Computed values

## RuIr2Si2 [P-3m1], (11-20) surface, 11.9 Å film
DFT-r2SCAN results
specific surface energy: 2.31 J m-2

## NaCdAs [Pnma], (010) surface, 8.9 Å film
DFT-r2SCAN results
specific surface energy: 0.54 J m-2

## In5AlAs6 [P-1], neutral In vacancy (site 1 of 3), 36-atom cell, from the pure elements
DFT-r2SCAN results
energy of formation: 0.93 eV

## trigonal strontium ruthenium aluminum oxide SrRuAlO₆ [P312], neutral Srᵢ defect, 27-atom cell
DFT-HSE06 results
remark: doubtful
calculated widest band gap in the vicinity of the Fermi level: 0.522 eV

## Pd2Si [Fm-3m], Bi substituting for Si, 1 in 8
revTPSS results
remark: doubtful: it includes the strain energy of another functional's geometry
substitutional energy: 2.51 eV

## orthorhombic intermetallic V₂WCr₃ [Cmmm]
DFT-PBEsol results
remark: without LO-TO splitting
highest optical phonon frequency at Γ: 333 cm⁻¹

## SnSi6C7 [R3]
LAK results
formation energy from the elements: -0.11 eV atom⁻¹

## monoclinic intermetallic Ba₂Zn₂Al [C2/m], Ag_Zn defect (9-fold site), 1 in 12
vdW-DF-cx results
remark: doubtful: it includes the strain energy of another functional's geometry
substitutional energy: -0.26 eV

## orthorhombic barium strontium calcium sulfide BaSr₂CaS₄ [Cmmm]
DFT-PBEsol results
remark: doubtful
electron effective mass: 0.41 m_0

## triclinic Sr₂GeAsSb(100) surface [P1̄], 13.5 Å film
HISS+SOC results
remark: doubtful: this k-mesh is coarse for a metal
ionization potential (IP): 3.83 eV

## Ti3TaRu3Co [P4mm], neutral Ti vacancy (site 3 of 3), 32-atom cell, from the pure elements
SevenNet-l3i5 (machine-learned potential) results
energy of formation: 2.62 eV

## CoCuIn2 [P4/mmm], Zn substituting for Cu, 1 in 8
DFT-r2SCAN results
substitutional energy: 0.37 eV

## tetragonal titanium nickel germanide TiNiGe₂ [P4/nmm]
DFT-PBEsol results
remark: without LO-TO splitting
highest optical phonon frequency at Γ: 282 cm⁻¹

## HfZrSSe3 [P2/m], neutral Se vacancy (site 3 of 3), 24-atom cell
HSE06+D3(BJ) results
remark: doubtful: the moment doesn't fit the electron count, so bands are partly filled on this k-mesh
calculated HOMO-LUMO energy gap ΔEHL: 0.000 eV
net spin magnetic moment per cell: 1.5 μ_B
largest on-site spin moment: 0.245 μ_B

## rhombohedral intermetallic MgYPd₄Sn₂ [R3̄m]
DFT-PBEsol results
C33: 140.9 GPa
C44: 33.48 GPa
Poisson's ratio (Voigt–Reuss–Hill average): 0.369
polycrystalline longitudinal elastic wave velocity vl: 4.288 km s⁻¹
polycrystalline transverse sound velocity: 1.951 km s⁻¹
ΘD (elastic): 251.2 K

## tetragonal intermetallic Sc₂NiIn [P4/mmm]
DFT-r2SCAN results
volume per atom: 19.0 Å^3/atom